First-principles data

Crystal; System; Theory; Remark; Result
aqueous Si-N bond scission in Si(OH)3-NHSi(NH2)3 (a cluster representing silicon nitride) by HF in the presence of H3O⁺; 3 more waters included explicitly, 1 mol dm⁻³ etchant with its components already associated, proceeds associatively; r2SCAN-D4/SMD//B3LYP-D4; "this method missed its lab check; the change with temperature is unreliable; ωB97M-V's Si-N barriers are far below those from measured etch rates"; base-10 logarithm of the per-bond Eyring rate in s⁻¹ at 80 °C and a pre-associated etchant concentration of 1 mol L⁻¹ 7.9
aqueous cleavage of the Si-N bond of Si(NH2)2F-N(SiH3)2 (a cluster model of silicon nitride) by the HO2⁻ anion with its O-O bond intact; 3 additional explicit water molecules, 1 M etchant, associative mechanism; ωB97M-V/C-PCM//B3LYP-D4; "this method missed its lab check; the change with temperature is unreliable; probably overstates the barrier, as another protonated group would leave first; ωB97M-V's Si-N barriers are far below those from measured etch rates"; log10 of the Eyring rate constant per bond (s⁻¹) at 80 °C and 1 M etchant 0.9
reaction of HF2⁻ with Ge(OGeH3)(GeH3)2-GeH3 in water breaking the Ge-Ge bond (cluster model of Ge under native GeOx); 3 additional explicit water molecules, 1 M etchant, direct pathway without adduct formation; r2SCAN-D4/SMD//B3LYP-D4; "this method missed its lab check; the change with temperature is unreliable; ωB97M-V's barriers for Ge and SiGe are far above those from measured etch rates"; log10 of the Eyring rate constant per bond (s⁻¹) at 80 °C and 1 M etchant -6.3
Si–N bond cleavage by water, assisted by acetic acid, in the aqueous phase for the silicon nitride cluster Si(NH2)3–N(SiH3)2; 3 additional explicit water molecules, 1 M etchant, associative mechanism; ωB97M-V/C-PCM//B3LYP-D4; "this method missed its lab check; the change with temperature is unreliable; probably overstates the barrier, as another protonated group would leave first; ωB97M-V's Si-N barriers are far below those from measured etch rates"; log10 of the Eyring rate constant per bond (s⁻¹) at 80 °C and 1 M etchant 4.1
joint HF–HCl attack on the Si-O bond of Si(OH)2F-OH in water; 3 more waters included explicitly, 1 mol dm⁻³ etchant with its components already associated, proceeds associatively; r2SCAN-D4/SMD//B3LYP-D4; "this method missed its lab check; the change with temperature is unreliable"; base-10 logarithm of the per-bond Eyring rate in s⁻¹ at 80 °C and a pre-associated etchant concentration of 1 mol L⁻¹ 5.3
Ge-Ge bond of the germanium cluster model Ge(GeH3)3-GeH3 undergoing oxidation by H2O2 plus HCl in aqueous solution; 3 extra explicit H2O, preassociated etchant at 1 mol/L, concerted oxidation; r2SCAN-D4/SMD//B3LYP-D4; "this method missed its lab check; the change with temperature is unreliable; ωB97M-V's barriers for Ge and SiGe are far above those from measured etch rates"; base-10 logarithm of the per-bond Eyring rate in s⁻¹ at 80 °C and a pre-associated etchant concentration of 1 mol L⁻¹ -2.4
Ti–O bond cleavage in Ti(OH)2F-OTi(OH)3 (a cluster model of TiO2) by HF2⁻ in aqueous solution; pathway with the entering group first bound to the metal, at 1 M etchant with 3 more explicit waters; r2SCAN-D4/SMD//B3LYP-D4; "this method missed its lab check; the metal has fewer neighbors than in many solids, so may react far more easily than its film; the metal may hold too few waters; ωB97M-V's barriers on metals are below measured ones; forms with a further bridge, which can be much lower, were left out"; log10 of the Eyring rate constant per bond (s⁻¹) at 25 °C and 1 M etchant 2.6
Ge-O bond rupture in the SiGe-oxide model cluster Ge(OH)3-OSiH3 by the F⁻ anion in aqueous media; cluster-continuum, 1 added explicit waters, etchant at 1 M, addition–elimination via an adduct; LC-ωPBE-D3(BJ)/SMD//B3LYP-D4; "this method missed its lab check; the change with temperature is unreliable; with so few waters the barrier may be far off"; log10 of the Eyring rate constant per bond (s⁻¹) at 80 °C and 1 M etchant 3.6
the aqueous cleavage of the W-O bond of WO2(OH)-OWO2OH (a cluster model of WO3) by water; 3 further explicit waters, in pure water, hydrolysis; r2SCAN-D4/SMD//B3LYP-D4; "this method missed its lab check; the change with temperature is unreliable; the metal has fewer neighbors than in many solids, so may react far more easily than its film; the metal may hold too few waters; ωB97M-V's barriers on metals are below measured ones; forms with a further bridge, which can be much lower, were left out"; "lg(k/s⁻¹) per bond from Eyring theory in pure H2O at 80 °C 7.8; lg(k/s⁻¹) per bond from Eyring theory in pure H2O at 160 °C 8.5"
the aqueous cleavage of the Si-O bond of Si(OH)3-OSi(CH3)3 (a cluster model of a silylated oxide or low-k film) by acid hydrolysis with H3O⁺; 3 further explicit waters, etchant at 1 mol/L, associative path; ωB97M-V/C-PCM//B3LYP-D4; "this method missed its lab check; the change with temperature is unreliable; probably too high, as the hydronium must stay beside the bond"; "log10 of the Eyring rate constant per bond (s⁻¹) at 80 °C and 1 M etchant -2.2; log10 of the Eyring rate constant per bond (s⁻¹) at 160 °C and 1 M etchant -1.4"
Si–O bond cleavage in Si(OH)2F-OH by F⁻ in aqueous solution; 3 additional explicit water molecules, 1 M etchant, associative mechanism; DLPNO-CCSD(T)/CBS//B3LYP-D4 plus ωB97M-V/SMD solvation; "this method missed its lab check; the change with temperature is unreliable"; log10 of the Eyring rate constant per bond (s⁻¹) at 80 °C and 1 M etchant -0.6
aqueous-phase Si–N bond breaking by HF in silicon nitride modeled by the Si(NHSiH3)(NH2)2-NH2 cluster; 3 additional explicit water molecules, 1 M etchant, associative mechanism; r2SCAN-D4/SMD//B3LYP-D4; "this method missed its lab check; the change with temperature is unreliable; ωB97M-V's Si-N barriers are far below those from measured etch rates"; log10 of the Eyring rate constant per bond (s⁻¹) at 80 °C and 1 M etchant 9.7
aqueous HF etching of the Si–Si bond in SiH(NH2)2-SiH3, a cluster model of Si-rich nitride; 3 additional explicit water molecules, 1 M etchant, associative mechanism; PBE0-D3(BJ)/SMD//B3LYP-D4; "this method missed its lab check; the change with temperature is unreliable; probably overstates the barrier, as another protonated group would leave first"; log10 of the Eyring rate constant per bond (s⁻¹) at 80 °C and 1 M etchant 4.1
Si–Si bond-breaking reaction of NH4⁺/F⁻ with Si(SiH3)2F-SiH3, a cluster model for silicon, in water; 3 more waters included explicitly, 1 mol dm⁻³ etchant with its components already associated, proceeds associatively; PBE0-D3(BJ)/SMD//B3LYP-D4; "this method missed its lab check; the change with temperature is unreliable; B3LYP-D4 and ωB97M-V disagree, so the saddle may be misplaced"; base-10 logarithm of the per-bond Eyring rate in s⁻¹ at 80 °C and a pre-associated etchant concentration of 1 mol L⁻¹ -1.6
Al-N scission by HOAc (aqueous, AlN modeled as the cluster Al(OH)2(H2O)-NHAl(OH)2(H2O)); pathway with the entering group first bound to the metal, at 1 M etchant with 3 more explicit waters; ωB97M-V/SMD//B3LYP-D4; "this method missed its lab check; the change with temperature is unreliable; rough, as its top isn't a saddle; the metal has fewer neighbors than in many solids, so may react far more easily than its film; the metal may hold too few waters; ωB97M-V's barriers on metals are below measured ones; forms with a further bridge, which can be much lower, were left out"; log10 of the Eyring rate constant per bond (s⁻¹) at 80 °C and 1 M etchant 5.8
aqueous oxidation of the Si-As bond of SiH2(OH)-AsH2 (a cluster model of arsenic-doped silicon) by H2O2 with NH3; multi-step oxidation pathway, 3 extra explicit waters, 1 mol L⁻¹ pre-associated etchant; LC-ωPBE-D3(BJ)/SMD//B3LYP-D4; "this method missed its lab check; the change with temperature is unreliable"; base-10 logarithm of the per-bond Eyring rate in s⁻¹ at 80 °C and a pre-associated etchant concentration of 1 mol L⁻¹ 0.1